At the transition-state theory on r2SCAN+rVV10 level, the reaction MoO2Cl2 → MoO2Cl* + Cl* at a full inhibitor layer of 1,3-dimethylimidazol-2-ylidene (bound by IMe → C5H7N2* + ½ H2; 3.4 per nm²), less one molecule per cell, on clean TiN (100) facet (10 Pa gas pressure, 1.78 nm² cell) (remark: not checked against measurements; its electronic state is in doubt; the product can fall back, so it assumes a further step that takes 1 s; with estimated vibrations) shows a log10 of the net turnover frequency in s⁻¹ at 250 °C, neglecting competing reactions of -6.6, a log10 of the net turnover frequency in s⁻¹ at 400 °C, neglecting competing reactions of -4.9 and a log10 of the net turnover frequency in s⁻¹ at 550 °C, neglecting competing reactions of -3.8.
According to transition-state theory on rev-vdW-DF2//r2SCAN+rVV10, the reaction N-H* + WF6 → N-WF5* + HF at a full inhibitor layer of acetylacetone (enol) (bound by Hacac + NH2* → C5H7O2* + NH3; 3.4 per nm²) on non-crystalline Si$_3$N$_4$ with 4.3 surface NH$_2$ and 4.3 surface NH per square nanometer (10 Pa gas pressure, 1.16 nm² cell) (remark: not checked against measurements; a structure isn't fully relaxed; from a constrained structure, not a true saddle; its edge-sharing tetrahedra may be unusually reactive; its electronic state is in doubt; one patch of a glass that a learned potential made; the final products' energy is unknown; the slab has a lower form; with estimated vibrations) has a log10 of the net turnover frequency in s⁻¹ at 250 °C, neglecting competing reactions of -33.6, a log10 of the net turnover frequency in s⁻¹ at 400 °C, neglecting competing reactions of -25.9 and a log10 of the net turnover frequency in s⁻¹ at 550 °C, neglecting competing reactions of -21.0.
At the transition-state theory on optB88-vdW//r2SCAN+rVV10 level, the reaction OH* + EtSH → SEt* + H2O (EtSH = ethanethiol) on methylated amorphous SiO$_2$ with 2.8 Si-CH$_3$/nm² and 1.4 OH/nm² (model of SiOCH) (10 Pa gas pressure, 1.45 nm² cell) (remark: r2SCAN+rVV10 missed its lab check on sticking probabilities; one patch of a glass that a learned potential made; the slab may have a lower form; with estimated vibrations) shows a log10 of the net turnover frequency in s⁻¹ at 150 °C, neglecting competing reactions of -12.1, a log10 of the net turnover frequency in s⁻¹ at 250 °C, neglecting competing reactions of -9.9, a log10 of the net turnover frequency in s⁻¹ at 350 °C, neglecting competing reactions of -8.3 and a log10 of the net turnover frequency in s⁻¹ at 450 °C, neglecting competing reactions of -7.2.
According to transition-state theory on r2SCAN+rVV10, the reaction [I]* + Ru(EtCp)2 → EtCp* + [I]Ru(EtCp) (Ru(EtCp)2 = bis(ethylcyclopentadienyl)ruthenium) at a full inhibitor layer of iodoethane (bound by EtI → C2H4* + I* + ½ H2; 2.5 per nm²) on bare Ru(0001) surface (10 Pa gas pressure, 1.57 nm² cell) (remark: not checked against measurements; from a constrained structure, not a true saddle; with estimated vibrations) has a log10 of the net turnover frequency in s⁻¹ at 150 °C, neglecting competing reactions of -35.6, a log10 of the net turnover frequency in s⁻¹ at 250 °C, neglecting competing reactions of -28.3 and a log10 of the net turnover frequency in s⁻¹ at 350 °C, neglecting competing reactions of -23.3.
At the transition-state theory on ωB97M-V//r2SCAN+rVV10 level, the reaction O-H* + Ru(tmm)(CO)3 → O-Ru(CO)3(tmm·H)* (Ru(tmm)(CO)3 = tricarbonyl(trimethylenemethane)ruthenium) at a full inhibitor layer of butylphosphonic acid (bound by BuPO3H2 + OH* → PC4H10O3* + H2O; 5.4 per nm²) on amorphous Al2O3 with 7.2 OH per nm² (1.11 nm² cell, gas at 10 Pa) (remark: not checked against measurements; a structure isn't fully relaxed; from a constrained structure, not a true saddle; one patch of a glass that a learned potential made; the final products' energy is unknown; the reference layer relaxed to a lower form; the slab has a lower form; with estimated vibrations) shows a log10 of the net turnover frequency in s⁻¹ at 150 °C, neglecting competing reactions of -157.5, a log10 of the net turnover frequency in s⁻¹ at 250 °C, neglecting competing reactions of -127.7 and a log10 of the net turnover frequency in s⁻¹ at 350 °C, neglecting competing reactions of -107.5.
At the transition-state theory on ωB97M-V//r2SCAN+rVV10 level, the reaction [C5H9O2]* + Hf(NMe2)4 → NMe2* + [C5H9O2]Hf(NMe2)3* (Hf(NMe2)4 = tetrakis(dimethylamido)hafnium) at a full inhibitor layer of pivalic acid (bound by tBuCOOH + OH* → C5H9O2* + H2O; 3.3 per nm²) on amorphous HfO$_2$ with 6.7 OH per 100 Å² of surface (10 Pa gas pressure, 1.19 nm² cell) (remark: not checked against measurements; a chelated product may be lower; a higher saddle may lie on the way; a product has no bond to the surface, and might desorb; an unconfirmed saddle; one patch of a glass that a learned potential made; the product can fall back, so it assumes a further step that takes 1 s; with estimated vibrations) shows a log10 of the net turnover frequency in s⁻¹ at 150 °C, neglecting competing reactions of -26.0, a log10 of the net turnover frequency in s⁻¹ at 250 °C, neglecting competing reactions of -25.0 and a log10 of the net turnover frequency in s⁻¹ at 350 °C, neglecting competing reactions of -24.3.
According to transition-state theory on r2SCAN+rVV10, the reaction MoCl5 → MoCl4* + Cl* at a full inhibitor layer of tris(dimethylamino)(methyl)silane (bound by SiMe(NMe2)3 → SiC5H15N2* + C2H6N*; 1.3 per nm²) on bare W(110) surface (10 Pa gas pressure, 1.48 nm² cell) (remark: not checked against measurements; the inhibitors move aside, over an unknown barrier; the product can fall back, so it assumes a further step that takes 1 s; with estimated vibrations) has a log10 of the net turnover frequency in s⁻¹ at 250 °C, neglecting competing reactions of -2.1, a log10 of the net turnover frequency in s⁻¹ at 400 °C, neglecting competing reactions of -1.4 and a log10 of the net turnover frequency in s⁻¹ at 550 °C, neglecting competing reactions of -1.0.